r²SCAN+rVV10 run on Ga4ZnP4S (space group Imm2) finished: density = 4.16 g/cm³, energy above competing phases = 26 meV/atom, cohesive energy = 3.69 eV/atom
r2SCAN meta-GGA run on FeCaO3 (space group Pnma) finished: density = 4.54 g/cm³, states at Fermi level = 0.18 per eV per atom
r²SCAN+rVV10 run on TaHf10CoBa12O36 (space group R3m) finished: density = 8.16 g/cm³, energy above competing phases = 18 meV/atom, cohesive energy = 7.06 eV/atom
r2SCAN meta-GGA run on Lu2Ge2O7 (space group C2/m) finished: density = 6.76 g/cm³, energy above competing phases = 28 meV/atom, cohesive energy = 6.11 eV/atom
DFT (PBEsol) run on Sn2Ti5H8 (space group P4/mmm) finished: density = 5.41 g/cm³, states at Fermi level = 0.70 per eV per atom
r²SCAN+rVV10 run on MgSi2H2Br2 (space group R-3m) finished: density = 2.75 g/cm³, energy above competing phases = 30 meV/atom, cohesive energy = 3.43 eV/atom
r²SCAN+rVV10 run on GaCu3Te4 (space group I-42m) finished: density = 6.24 g/cm³, energy above competing phases = 5 meV/atom, cohesive energy = 3.37 eV/atom, states at Fermi level = 0.61 per eV per atom
r2SCAN meta-GGA run on Hf4C3N (space group Pm-3m) finished: density = 12.93 g/cm³, energy above competing phases = 2 meV/atom, cohesive energy = 7.98 eV/atom, states at Fermi level = 0.16 per eV per atom
r²SCAN+U run on Fe3Ge2O8 (space group Cmce) finished: density = 5.16 g/cm³, energy above competing phases = 41 meV/atom
r²SCAN+U+rVV10 run on Cd2Ni3O8 (space group C2/m) finished: density = 6.35 g/cm³, energy above competing phases = 42 meV/atom
r²SCAN+rVV10 run on TlCs2As7 (space group P212121) finished: density = 4.89 g/cm³, energy above competing phases = 32 meV/atom, cohesive energy = 2.84 eV/atom
r²SCAN+rVV10 run on HgMg2Te3 (space group I-4m2) finished: density = 5.17 g/cm³, cohesive energy = 2.71 eV/atom
r²SCAN+rVV10 run on GaGeTe (space group R-3m) finished: density = 5.40 g/cm³, energy above competing phases = -3 meV/atom, cohesive energy = 3.48 eV/atom [expt.: density = 5.46 g/cm³ (rhombohedral, calculated from lattice parameters, X-ray)]
r²SCAN+rVV10 run on Cd2Se3S (space group Pm) finished: density = 5.65 g/cm³, energy above competing phases = 79 meV/atom, cohesive energy = 2.73 eV/atom
r2SCAN meta-GGA run on BeNb2Si3 (space group Amm2) finished: density = 5.44 g/cm³, cohesive energy = 5.53 eV/atom, states at Fermi level = 0.21 per eV per atom
r²SCAN+U run on tetragonal WO3 (space group P4/ncc) finished: density = 7.11 g/cm³, energy above competing phases = -53 meV/atom [expt.: WO3 (P21/c): density = 7.16 g/cm³ (specific gravity)]